When Im-3m Mo(111) on P3121 Se(10-10) is calculated with r²SCAN+rVV10 (remark: this method failed a lab check: work of separation), the work per unit area to separate the interface into two free surfaces is 3.21 J/m².
When the AgInSe₂ (103) (I4̄2d)/MoS₂ (0001) (P6₃/mmc) interface is calculated with r²SCAN+rVV10 with HSE06 band edges, the valence band step from MoS₂ to AgInSe₂ is -0.26 eV and the conduction band step from MoS₂ to AgInSe₂ is -0.82 eV.
When a PtGe/GaN (101̄0) Schottky contact is calculated with r²SCAN with HSE06 band edges (remark: this method failed its lab check), the E_c − E_F at the interface is 0.94 eV and the E_F − E_v at the interface is 2.22 eV.
When the Nb (111) (Im3̄m)/MnTe (0001) (P6₃/mmc) interface is calculated with r²SCAN+rVV10 with HSE06 band edges (remark: this method failed a lab check: a barrier's change between two metals on one substrate), the E_c − E_F at the interface is 0.98 eV and the E_F − E_v at the interface is 0.08 eV.
We ran HSE06 with spin–orbit coupling on In₀.₈₇₅Ga₀.₁₂₅As₀.₂₅P₀.₇₅/InP₀.₅₆₂₅As₀.₄₃₇₅, (001) orientation, at the in-plane lattice constant of InP and found that its conduction band step from In0.875Ga0.125As0.25P0.75 to InP0.5625As0.4375 is -0.102 eV, its valence band step from InP0.5625As0.4375 to In0.875Ga0.125As0.25P0.75 is -0.135 eV, its calculated bandgap of In₀.₈₇₅Ga₀.₁₂₅As₀.₂₅P₀.₇₅ is 1.134 eV and its calculated bandgap of InP0.5625As0.4375 is 0.896 eV.
When an IrO₂/AlSb (110) Schottky contact is calculated with r²SCAN, the interfacial energy γ is -6.12 J/m².
When Pnma LaYO3(110) on P-3m1 Ba5Ta4O15(0001) is calculated with r²SCAN+rVV10, the work per unit area to separate the interface into two free surfaces is 1.39 J/m², the d_min (film–substrate) is 2.48 angstrom and the interface dipole is 0.39 eV.
We ran r²SCAN+rVV10 on Ti₂AlC (0001) (P6₃/mmc) grown on VIr₃ (111) (Pm3̄m) and found that its work per unit area to separate the interface into two free surfaces is 5.70 J/m², its d_min (film–substrate) is 2.50 angstrom and its ΔΦ (Ti₂AlC relative to VIr₃) is -0.69 eV.